Calculated properties

GAM run on ordered MgIn0.5Ga0.5 (P4/mmm), neutral indium-on-magnesium antisite defect, 32-atom supercell finished: density of states N(E) averaged over approximately E_F ± 0.4 eV = 0.385 states/eV per atom
WC run on CaPdZn11 intermetallic (P-1), silver substituting for zinc (next to 1 Ca, 1 Pd and 12 Zn), substitution level 1/22 finished: density of states N(E) averaged over approximately E_F ± 0.4 eV = 0.328 states/eV per atom
r2SCAN+SOC run on La2ScAg intermetallic (P4mm), neutral scandium-on-silver antisite defect, 32-atom supercell finished: density of states N(E) averaged over approximately E_F ± 0.4 eV = 1.368 states/eV per atom
PBEsol run on Mo5Ag2 intermetallic (I4/mmm), neutral silver-site vacancy, 35-atom supercell finished: density of states N(E) averaged over approximately E_F ± 0.4 eV = 0.736 states/eV per atom
vdW-DF2 run on Mn2CoPtNi2Al2 (P-4m2) finished: density of states N(E) averaged over approximately E_F ± 0.4 eV = 0.573 states/eV per atom, spin polarisation near the Fermi level = 0.44 %, maximum atom-resolved spin moment = 3.090 μ_B
rMS-RPBEl run on epsilon-Co3N, arsenic substituting for nitrogen, As doping level: 25% finished: density of states N(E) averaged over approximately E_F ± 0.4 eV = 0.884 states/eV per atom, spin polarisation near the Fermi level = -44.65 %, total spin magnetic moment of the cell = 13.53 μ_B, maximum atom-resolved spin moment = 1.696 μ_B
r2SCAN run on plutonium hydride PuH3 (P-3m1), zirconium substituting for plutonium, substitution level 1/12 finished: density of states N(E) averaged over approximately E_F ± 0.4 eV = 0.315 states/eV per atom, spin polarisation near the Fermi level = -9.16 %, total spin magnetic moment of the cell = 4.717 μ_B, maximum atom-resolved spin moment = 4.940 μ_B
HSE06 run on hafnium titanium carbide Hf5TiC6 (P-3m1), neutral carbon-site vacancy (site 2 of 3), 36-atom supercell finished: density of states N(E) averaged over approximately E_F ± 0.4 eV = 0.110 states/eV per atom
r2SCAN run on TaRuRhGa intermetallic (I-4m2) finished: density of states N(E) averaged over approximately E_F ± 0.4 eV = 0.297 states/eV per atom
r2SCAN run on Ag4CuIn intermetallic (Cm) finished: density of states N(E) averaged over approximately E_F ± 0.4 eV = 0.270 states/eV per atom
vdW-DF2 run on TiBiAl2O6 (R3), Hf substituting for Ti, 1 in 4 finished: density of states N(E) averaged over approximately E_F ± 0.4 eV = 0.233 states/eV per atom, spin polarisation near the Fermi level = 92.05 %, total spin magnetic moment of the cell = 3.999 μ_B, maximum atom-resolved spin moment = 1.131 μ_B
HSE06 run on zirconium telluride Zr5Te4 (I4/m), vanadium substituting for zirconium (12-fold site), substitution level 1/15 finished: density of states N(E) averaged over approximately E_F ± 0.4 eV = 0.475 states/eV per atom
rVV10 run on CoSeBr (Pmmn), neutral cobalt-site vacancy, 24-atom supercell finished: density of states N(E) averaged over approximately E_F ± 0.4 eV = 0.777 states/eV per atom, spin polarisation near the Fermi level = -5.60 %, total spin magnetic moment of the cell = 1.008 μ_B, maximum atom-resolved spin moment = 0.285 μ_B
PBEsol run on MgSc2Al9 intermetallic (P4/mmm), neutral aluminum-on-magnesium antisite defect, 48-atom supercell finished: density of states N(E) averaged over approximately E_F ± 0.4 eV = 0.394 states/eV per atom
r2SCAN run on Ni5Al3 (Cmmm) finished: density of states N(E) averaged over approximately E_F ± 0.4 eV = 0.447 states/eV per atom
HSE06 run on BaHg2 intermetallic (Imma), gold substituting for mercury, substitution level 1/16 finished: density of states N(E) averaged over approximately E_F ± 0.4 eV = 0.641 states/eV per atom
HSE12 run on Ca3Cu2 (P4/mbm), Zn substituting for Cu, 1 in 12 finished: density of states N(E) averaged over approximately E_F ± 0.4 eV = 0.535 states/eV per atom
r2SCAN run on Ti2Ni2Zn3 (R-3m), Pt substituting for Ni, 1 in 8 finished: density of states N(E) averaged over approximately E_F ± 0.4 eV = 0.456 states/eV per atom
PBEsol run on Sc2ZnGa intermetallic (P4/mmm), lead substituting for gallium, substitution level 1/8 finished: density of states N(E) averaged over approximately E_F ± 0.4 eV = 0.637 states/eV per atom
LDA run on gold tin antimonide AuSnSb (F-43m), neutral copper interstitial defect, 24-atom supercell finished: density of states N(E) averaged over approximately E_F ± 0.4 eV = 0.385 states/eV per atom
r2SCAN run on lanthanum hafnium niobium nitride LaHfNbN3 (P2_1/m), neutral lanthanum-site vacancy, 24-atom supercell finished: density of states N(E) averaged over approximately E_F ± 0.4 eV = 0.364 states/eV per atom
PBEsol run on Cd4SnGe3As8 (I-4m2) finished: density of states N(E) averaged over approximately E_F ± 0.4 eV = 0.218 states/eV per atom, energy of mixing ΔE_mix (reference states: CdGeAs2 and CdSnAs2, both in space group P-4m2) = 3.838 meV/atom
r2SCAN run on Mg4Pt2Ag5Pd intermetallic (Cm) finished: density of states N(E) averaged over approximately E_F ± 0.4 eV = 0.303 states/eV per atom, energy of mixing ΔE_mix (reference states: Mg2PtPd3 and Mg2PtAg3, both in space group Cmmm) = -6.362 meV/atom
HSE06 run on TiMoCN (P-3m1), Zr substituting for Ti (next to 6 N), 1 in 8 finished: density of states N(E) averaged over approximately E_F ± 0.4 eV = 0.353 states/eV per atom